1. AgP2BiSe6 [R-3], two-dimensional crystal, 1 ML: PBE+D3(BJ) cleavage energy 0.36 J m-2
2. carbon [Fmmm], two-dimensional crystal, 2-layer-thick film: SevenNet-l3i5 (machine-learned potential) (remark: doubtful: it includes the strain energy of another functional's geometry) cleavage energy -0.09 J m-2
3. Bi2Te3-type diindium tritelluride, two-dimensional crystal, 2-layer-thick film: PBE+D4 cleavage energy 0.53 J m-2
4. chromium trichloride [P3212], two-dimensional crystal, 1 ML: rev-vdW-DF2 cleavage energy 0.16 J m-2
5. alpha-stannous oxide [P4/nmm], two-dimensional crystal, 2-layer-thick film: DFT (LDA) cleavage energy 0.60 J m-2
6. Sb2SeTe2 [R3m], two-dimensional crystal, 2-layer-thick film: optB88-vdW cleavage energy 0.46 J m-2
7. In2TeSe [R3m], two-dimensional crystal, 2-layer-thick film: r2SCAN+D4 cleavage energy 0.21 J m-2
8. BiSbSTe2 [R3m], two-dimensional crystal, 1 ML: PBE+D3(BJ) cleavage energy 0.44 J m-2
9. SnZnSe2 [R3m], two-dimensional crystal, 2-layer-thick film: PBE+D3(BJ) cleavage energy 0.41 J m-2
10. ScGaS3 [P3m1], two-dimensional crystal, 2-layer-thick film: PBE+D3(BJ) cleavage energy 0.56 J m-2
11. WS2 [P63/mmc], sheet, 3 layers: DFT-PBEsol (remark: doubtful: it includes the strain energy of another functional's geometry) cleavage energy 0.03 J m-2
12. lithium hydroxide [P4/nmm], two-dimensional crystal, 1 ML: DFT (LDA) cleavage energy 0.34 J m-2
13. berndtite (tin(IV) sulfide) [P-3m1], two-dimensional crystal, 2-layer-thick film: PET-MAD-S 1.6+D3(BJ) (machine-learned potential) cleavage energy 0.30 J m-2
14. HfSSe [P21/m], two-dimensional crystal, 2-layer-thick film: r2SCAN+rVV10 (remark: doubtful: it includes the strain energy of another functional's geometry) cleavage energy 0.28 J m-2
15. BiSbTe3 [C2/m], two-dimensional crystal, 2-layer-thick film: vdW-DF-C09 cleavage energy 0.46 J m-2
16. rhombohedral indium zinc sulfide [R3m], two-dimensional crystal, 1 ML: rev-vdW-DF2 cleavage energy 0.49 J m-2